Simulation summary

LDA+U gives BaSrZnTeO6 [F-43m, cubic] a lowest optical phonon at the zone centre (negative if imaginary) of -102.0 cm⁻¹ and a birefringence (extraordinary less ordinary index) of 0.000.
r2SCAN gives magnesium cadmium zinc sulfide (MgCdZnS3) [R3m, rhombohedral] a lattice constant a of 3.984 Å, a lattice constant c of 29.46 Å, a density of 3.668 g/cm³, a mean distance to the nearest neighbour of 2.410 Å, a shortest distance from Cd to its first shell of neighbours of 2.508 Å and a longest distance from Cd to its first shell of neighbours of 2.538 Å.
BLYP predicts that LiAg2SO4F [P-42m, tetragonal] (remark: doubtful: the cell and its end members may not have kept one structure) has an energy of mixing from Ag3SO4F and Li3SO4F in the P-43m structure of 26.46 meV/atom.
WC predicts that ZrCrAu8 [P4/m] (on the lattice of ZrTiAu8) has a density of states within about 0.2 eV of the Fermi level of 0.415 states/eV per atom and a largest spin moment on one atom of 3.537 μB.